DFT results

polar orthorhombic (Pca21) ZrO2 with Si on 6.25% of the cation sites, (111) film at +1% biaxial strain, one quasi-random Zr30Si2O64 cell
functional: r²SCAN+rVV10
remark: not checked against measurements; the polar phase is strongly distorted
calculated band-gap energy (counting any defect levels): 4.29 eV

antipolar o-ZrO₂ (Pbca) with 3.12% Sr cation substitution compensated by 1.56% vacancies on the O sublattice, clamped to the polar phase's (001) plane at -3% biaxial strain, in its own lowest orientation, one quasi-random Zr31SrO63 cell
functional: PBEsol
remark: not checked against measurements
calculated band-gap energy (counting any defect levels): 3.76 eV

polar orthorhombic (Pca21) HfO2 with La on 6.25% of the cation sites and Mo on 3.12% of the cation sites, stress-free, one quasi-random Hf29La2MoO64 cell, uniform polarization reversal through the tetragonal structure
functional: HSE06 on r²SCAN+rVV10 geometries
calculated band-gap energy (at the transition state): 3.46 eV

4-layer stack of BN in Ab Ba Ab Ba stacking, sites lettered from the bottom, anions in capitals
functional: LDA
remark: not checked against measurements
calculated band-gap energy: 4.11 eV

wurtzite GaN with 16.7% Sb on the cation sublattice, stress-free, one quasi-random Ga40Sb8N48 cell
functional: HSE06
remark: this method missed its lab check
calculated band-gap energy (counting any defect levels): 0.85 eV

t-phase HfO₂ (P42/nmc) with 12.5% Y (cation-site basis) and 3.12% compensating O vacancies (O-site basis), clamped to the polar phase's (001) plane at 0% biaxial strain, in its own lowest orientation, one quasi-random Hf28Y4O62 cell
functional: HSE06 on r²SCAN+rVV10 geometries
remark: not checked against measurements; the tetragonal cell is distorted, and is tetragonal only on average
calculated band-gap energy (counting any defect levels): 5.96 eV

layered hexagonal phase of Al₀.₇₅Sc₀.₂₅N with a lanthanum cation fraction of 8.33%, constrained to stay flat, clamped to the wurtzite phase's (0001) plane at -2% biaxial strain, one quasi-random Al32Sc12La4N48 cell
functional: r²SCAN
remark: the same calculation in HSE06 missed its lab check
calculated band-gap energy (counting any defect levels): 2.05 eV

orthorhombic Pca2_1 HfO₂ doped with Sn on 6.25% of the cation sites, with uncompensated vacancies on 1.56% of the O sites, stress-free, one quasi-random Hf30Sn2O63 cell
functional: HSE06 on r²SCAN+rVV10 geometries
remark: not checked against measurements
calculated band-gap energy (counting any defect levels): 3.74 eV

vertical heterostructure of WS₂, MoS₂ and WS₂ monolayers stacked AbA CaC AbA from the bottom up, sites lettered from the bottom, anions in capitals, strained to a common lattice
functional: r²SCAN+rVV10
remark: not checked against measurements
calculated band-gap energy: 1.10 eV

antipolar o-ZrO₂ (Pbca) with 3.12% Mn cation substitution compensated by 1.56% vacancies on the O sublattice, stress-free, one quasi-random Zr31MnO63 cell
functional: HSE06 on r²SCAN+rVV10 geometries
remark: not checked against measurements
calculated band-gap energy (counting any defect levels): 3.74 eV

vacancy-compensated antipolar Pbca-ZrO₂ (12.5 cation% La, 6.25 cation% Ge, 3.12% of O sites vacant), stress-free, one quasi-random Zr26La4Ge2O62 cell
functional: HSE06 on r²SCAN+rVV10 geometries
remark: not checked against measurements; the antipolar phase is strongly distorted
calculated band-gap energy (counting any defect levels): 5.07 eV

perovskite (SrTiO₃)_8 containing 3 substitutional Zr at Ti positions, one quasi-random cell, stress-free, space group P1
functional: DD-PBE0 on r²SCAN+rVV10 geometries
remark: not checked against measurements
calculated band-gap energy: 4.10 eV

polar orthorhombic Hf₀.₅Zr₀.₅O₂ (space group 29) with cation-site La at 6.25% and compensating O vacancies on 1.56% of the O sublattice, (111) film at +1% biaxial strain, one quasi-random Hf15Zr15La2O63 cell
functional: HSE06 on r²SCAN+rVV10 geometries
remark: not checked against measurements
calculated band-gap energy (counting any defect levels): 5.01 eV

perovskite-structured SrTiO₃, (110) film at +0.5% biaxial strain, space group Cc
functional: PBEsol
remark: not checked against measurements
calculated band-gap energy: 2.10 eV

AbbA BccB-stacked parallel InSe bilayer, at +2% biaxial strain, sites lettered from the bottom, anions in capitals
functional: HSE06 on r²SCAN+rVV10 geometries
remark: not checked against measurements
calculated band-gap energy: 1.50 eV

monoclinic Hf₀.₅Zr₀.₅O₂, space group P21/c, doped with nickel (9.38% of cation sites) and containing 4.69% compensating oxygen vacancies, stress-free, one quasi-random Zr15Hf14Ni3O61 cell
functional: HSE06 on r²SCAN+rVV10 geometries
remark: not checked against measurements
calculated band-gap energy (counting any defect levels): 4.26 eV

polar orthorhombic Hf₀.₅Zr₀.₅O₂ (space group 29) with cation-site Ga at 6.25% and compensating O vacancies on 1.56% of the O sublattice, clamped to the polar phase's (111) plane at +1% biaxial strain, in its own lowest orientation, one quasi-random Hf15Zr15Ga2O63 cell
functional: HSE06 on r²SCAN+rVV10 geometries
remark: not checked against measurements
calculated band-gap energy (counting any defect levels): 5.09 eV

monoclinic (P21/c) Hf0.5Zr0.5O2 with Ba on 3.12% of the cation sites and compensating vacancies on 1.56% of the O sites, clamped to the polar phase's (111) plane at 0% biaxial strain, in its own lowest orientation, one quasi-random Zr16Hf15BaO63 cell
functional: HSE06 on r²SCAN+rVV10 geometries
remark: not checked against measurements; the monoclinic phase is strongly distorted
calculated band-gap energy (counting any defect levels): 5.18 eV

zinc-blende AlN co-doped with 4.17% Ti on the cation sublattice and 4.17% C on the anion sublattice, stress-free, one quasi-random Al46Ti2C2N46 cell
functional: HSE06 on r²SCAN+rVV10 geometries
remark: this method missed its lab check
calculated band-gap energy (counting any defect levels): 3.92 eV

t-phase ZrO₂ (P42/nmc) with 6.25% Al (cation-site basis) and 1.56% compensating O vacancies (O-site basis), stress-free, one quasi-random Zr30Al2O63 cell
functional: HSE06 on r²SCAN+rVV10 geometries
remark: not checked against measurements
calculated band-gap energy (counting any defect levels): 5.42 eV

wurtzite Al₀.₆₇Sc₀.₃₃N with 8.33% La on the cation sublattice, (0001) film at -3% biaxial strain, one quasi-random Al28Sc16La4N48 cell
functional: LDA
remark: the same calculation in HSE06 missed its lab check
calculated band-gap energy (counting any defect levels): 2.57 eV

3-layer WS₂ nanosheet with AbA BaB AbA interlayer registry, sites lettered from the bottom, anions in capitals
functional: HSE06 on r²SCAN+rVV10 geometries
remark: not checked against measurements
calculated band-gap energy: 1.81 eV

zinc blende Al₀.₆₇Sc₀.₃₃N doped with 2.08% B on the cation sites, stress-free, one quasi-random Al31Sc16BN48 cell
functional: HSE06 on r²SCAN+rVV10 geometries
remark: this method missed its lab check
calculated band-gap energy (counting any defect levels): 3.88 eV

t-phase Hf₀.₅Zr₀.₅O₂ (P42/nmc) with 6.25% Sc (cation-site basis) and 1.56% compensating O vacancies (O-site basis), clamped to the polar phase's (111) plane at +2% biaxial strain, in its own lowest orientation, one quasi-random Hf15Zr15Sc2O63 cell
functional: r²SCAN
remark: not checked against measurements; the tetragonal cell is distorted, and is tetragonal only on average
calculated band-gap energy (counting any defect levels): 4.48 eV